DFT results

Ca₃As₂ (No. 164), (0001) facet, terminated by Ca over As, from the bulk band edges / HSE06 / ionization potential: 3.01 eV
BaB₂Se₆ (No. 64), P incorporated on the Se sublattice (P_Se), 16g position, fractional coordinates 0.21, 0.19, 0.59, growth environment where the defect forms most readily / r2SCAN with HSE06 band edges / formation energy with Fermi level at valence band top (charge +1): 1.12 eV / formation energy with Fermi level at valence band top (charge 0): 1.86 eV / formation energy with Fermi level at valence band top (charge -1): 3.00 eV